Computed values

HgCdBe₂Se₄ (#121); PET-OMAD-S (machine-learned potential); volume: 22.0 Å³ per atom
UGeO₄ (#141); hybrid DFT (HSE06); net moment: 0.33 μB per atom
MoNi4Cu (I422); hybrid DFT (HSE06); density of states within about 0.2 eV of the Fermi level: 0.534 states/eV per atom
C₄H₉Cl₂F₃O₃PTeSb (#14); optB88-vdW; computed smallest direct gap: 2.385 eV